{"formula": "Ba2ZrS4", "sg": "I4/mmm", "xc": "HSE06", "HSE06 max(⟨me*⟩, ⟨mh*⟩) [mₑ]": 0.973}